Q: What does HSE06 hybrid DFT give for Ru4Ag2CuNi5 (Cm, No. 8) (Cm ordering, 44% unlike pairs)?
A: The magnetic moment is 1.05 μ_B/atom.

Task: estimate the DFT (PBEsol) result for Mn2Co21B6 (Fm-3m, No. 225) ((001) in-plane biaxial strain of -1.5%).
Answer: magnetic moment 0.81 μ_B/atom

Task: estimate the DFT-LDA result for CsCoCl3 (P63/mmc) (+2.25% biaxial strain in the (0001) plane).
Answer: magnetic moment 0.60 μ_B/atom

Q: What does rSCAN give for Na2CuF4 (P21/c, No. 14)?
A: The magnetic moment is 0.14 μ_B/atom.

Task: estimate the PBEsol0 result for H4CuO2Cl2 (Pmna, No. 53).
Answer: magnetic moment 0.11 μ_B/atom

Task: estimate the SCAN result for CoCrF6 (R-3).
Answer: magnetic moment 0.12 μ_B/atom

Task: estimate the HSE06+D3(BJ) result for FeBr4 (I-42m, No. 121).
Answer: magnetic moment 0.80 μ_B/atom

Task: estimate the r2SCAN meta-GGA result for Fe5Cd (Cmmm, No. 65).
Answer: magnetic moment 2.20 μ_B/atom

Q: What does WC give for RbCrVCl6 (P-31c, No. 163) (biaxially strained by +1.5% in the (0001) plane, cell otherwise fixed)?
A: The magnetic moment is 0.67 μ_B/atom.

Task: estimate the vdW-DF-cx result for Ba2YFe3O8 (P4/mmm, No. 123) ((100) in-plane biaxial strain of -2.25%).
Answer: magnetic moment 0.85 μ_B/atom

Task: estimate the rev-vdW-DF2 result for nickel thiophosphate (C2/m, No. 12) (+1% axial strain in the [100] direction).
Answer: magnetic moment 0.00 μ_B/atom

Q: What does r²SCAN+rVV10 give for TiZrVTe6 (Cm, No. 8)?
A: The magnetic moment is 0.21 μ_B/atom.